Computed values

compound & case & theory & remark & Ga 2p core-level shift relative to the same atom in the defect-free structure [eV] \\
\hline
Al$_2$O$_3$-covered GaN(0001) & Ga atom (bonded to 2 O at 1.87 to 2.07 Å and 2 N at 1.96 to 1.97 Å; 2.6 Å from the defect's centre; 0.5 Å into the GaN from the interface at the Ga face (0001) of GaN) at an N vacancy with added 2 F (charge +1; 1.1 Å into the GaN from the interface at the Ga face (0001) of GaN) in a stack & r²SCAN ΔSCF on HSE06 geometries & atoms' shifts narrowly missed their lab check; one small model of the interface; the glass has partly ordered; includes a wider rearrangement of the stack & 0.74 \\